## F* on C-precovered, Al/Rh-terminated RhAl(110) (7.9 C/nm²), slab area 1.01 × 10⁻¹⁴ cm² per cell
rev-vdW-DF2 results
remark: the surface itself rearranges; the layer rearranges into a higher form than its reference, and a lower one may exist; an adsorbed state may be short-lived; the layer has a lower arrangement that the search missed; may include a further rebuilding of the surface; the layer is metastable
minimum bond length from adsorbed-species fluorine to surface aluminum: 1.66 Å

## the reaction N2O* → NO* + N* on Ru(0001) precovered with 1.3 dmpd per nm², 1.59 nm² cell, dmpd: 2,4-dimethylpentadienyl
RPBE//rev-vdW-DF2 results
remark: the clean surface's value is doubtful; the clean surface's cell may differ in width
difference in gas-referenced transition-state energy between the covered and clean surfaces (covered − clean): -0.12 eV

## Mg diffusing along the Σ7 (321) grain boundary with symmetric tilt about [-111] in face-centred cubic Al
r²SCAN results
remark: this method missed its lab check
migration energy of the Mg–vacancy pair on Al sites along [-111]: 1.01 eV
migration energy of the Mg–vacancy pair on Al sites along [1-45]: 1.01 eV

## H⁻ production by DEA to gas-phase SbH2(NiPr2) with SbH(NiPr2) as the neutral fragment
PBE0-D3(BJ)//ωB97X-D3(BJ) results
remark: not checked against measurements
thermochemical reaction threshold ΔE(0 K): 1.90 eV

## CdSe [F-43m, no. 216], under [111] uniaxial tensile stress
r²SCAN results
energy relative to the unstrained structure at 15% tensile strain: 117.5 meV per atom
energy relative to the unstrained structure at 16.4% tensile strain: 138.2 meV per atom
energy relative to the unstrained structure at 17.5% tensile strain: 153.6 meV per atom
energy relative to the unstrained structure at 18.1% tensile strain: 162.4 meV per atom
energy relative to the unstrained structure at 18.8% tensile strain: 171.1 meV per atom
energy relative to the unstrained structure at 20% tensile strain: 187.4 meV per atom

## 4H-SiC [P63mc], S on C's site next to interstitial N, on the hexagonal site of C, net spin 1 μB at charge 0 and 0 μB at charge -1, in a metastable form at charge 0
HSE results
remark: one charge is never the lowest (negative U); such values missed their lab check
Franck–Condon shift d_FC in charge state 0, from the geometry of charge state -1: 0.54 eV
Huang-Rhys parameter for charge state 0, from the relaxed geometry of charge state -1: 8.9
effective harmonic phonon energy of the q = 0 potential energy curve in the 0/-1 configuration coordinate diagram: 55 meV
Franck–Condon shift d_FC in charge state -1, from the geometry of charge state 0: 0.68 eV
Huang-Rhys parameter for charge state -1, from the relaxed geometry of charge state 0: 10
effective harmonic phonon energy of the q = -1 potential energy curve in the 0/-1 configuration coordinate diagram: 62 meV

## an O vacancy near the interface of amorphous Al2O3 on ZnO(11-20), 5.3 Å into the amorphous Al2O3 from interface 1, total charge 0, reaction: the O vacancy + H2 → 2 H on its cations
HISS results
remark: one path at one site in one model; not checked against measurements
E_IS − E(site⁰) − E(H2, gas): 0.38 eV
energy at the top of the minimum-energy path relative to the unreacted neutral site and isolated H2: 1.19 eV
relative energy of the final state (zero: separated neutral site and H2 gas molecule): -0.82 eV

## Si(111), with one H on each top Si atom, etch step (*Si)GeBr3 + Br(g) → *Si• + GeBr4(g) (Br• breaking the last Ge-Si back bond, from the Ge side), 1.15 nm² cell
rev-vdW-DF2//r2SCAN+rVV10 results
remark: r2SCAN+rVV10 missed its lab check on barriers; a barrierless path may exist; semilocal DFT tends to lower or remove radicals' barriers
reaction barrier with respect to the adsorbed reactant: 0.36 eV
reverse reaction barrier with the products still adsorbed: 0.71 eV

## o-HfO2 [Pca2_1, no. 29], silicon replacing hafnium, μ_tot(q = 0) = 0 μB, μ_tot(q = -1) = 1 μB, q = 0 in a metastable atomic configuration
HISS results
generalized coordinate change ΔQ, charge states 0/-1: 5.36 amu^½ Å
largest atomic displacement between the 0 and -1 charge states: 0.49 Å

## rutile SnO2 [P4_2/mnm, no. 136], tantalum replacing tin paired with zinc replacing tin, charge +1, spin 1, about C1 symmetry, nucleus: Sn with 6 O at 2.02 to 2.19 Å, 4.93 Å from the atom with the most spin
PBEsol on HSE06 geometries results
remark: not a gapped ground state in this method
spin density integrated over the atom's Voronoi cell: -0.006 electrons

## single CuInP2S6-type layer of CuSbP2Se6, with no polar displacement, on its own relaxed lattice
LDA results
remark: not checked against measurements
energy difference from the polar phase: 39.38 meV per 10-atom cell

## Zn-Hf co-doped wurtzite Al0.75Sc0.25N with 8.33% Zn and 8.33% Hf on the cation sites, stress-free, one Al28Sc12Hf4Zn4N48 SQS, homogeneous ferroelectric reversal along the path through the layered-hexagonal nonpolar reference
r2SCAN+rVV10 results
remark: not checked against measurements
polarization switching barrier: 77.8 meV per formula unit
energy difference between the reversed and initial states at fixed dopant positions: 5.7 meV per formula unit
spontaneous polarization P_s (half the switched charge along c): 108.5 μC/cm2

## Ge4Se3S [P-1], interstitial N, an ordered alloy, in the growth that favours it most, with chemical potentials relative to the elements of -1.03 eV for N
r2SCAN+rVV10 with HSE06 band edges results
remark: a lower state may be missing; not checked against measurements
charge-state -1 formation energy (E_F at the VB maximum): 3.46 eV
charge-state -3 formation energy (E_F at the VB maximum): 5.86 eV
ΔH_f (E_F = E_VBM + E_g/2): 2.73 eV

## aqueous conversion of [Ru(C2H4NO2)(OH)3(H2O)] (octahedral, triplet, ligand bound by 1 amine N and 1 carboxyl O) to [Ru(C2H4NO2)(OH)3(H2O)2] (octahedral, singlet, ligand bound by 1 amine N), balanced by liquid water; ligand, in any protonation state: glycinate
PBE0-D3(BJ)/SMD//B3LYP-D4 with no outer waters results
remark: not checked against measurements
standard Gibbs free energy change at 25 °C: 55.4 kJ/mol

## (111) face of Cu2O with no adsorbed species, recoil ejection of Cu from the surface, one trajectory with 4.418 eV imparted along the outward normal to Cu lying 1.23 Å below the uppermost atom and held to the surface by 1 Cu-O bond, 1.24 nm² surface cell at 0 K
r2SCAN molecular dynamics results
remark: may be off, as the trajectory didn't conserve energy well
upward displacement of the Cu atom at 15.23 fs: 0.55 Å
upward displacement of the Cu atom at 31.24 fs: 1.08 Å
upward displacement of the Cu atom at 45.57 fs: 1.53 Å
upward displacement of the Cu atom at 63.57 fs: 2.03 Å
upward displacement of the Cu atom at 84.57 fs: 2.54 Å
upward displacement of the Cu atom at 108.57 fs: 3.03 Å

## an extra Sb atom in amorphous TaC, relaxed from the largest voids, mean over sites
r²SCAN results
remark: this method missed its lab check; a learned potential made the glass; the glass settled further at some sites; some hops end in hardly any well; single hops understate the barrier to diffusion
energy barrier of the most facile single hop: 2.40 eV
dissolution energy at the saddle point of the lowest-barrier hop, relative to bulk Sb: 4.22 eV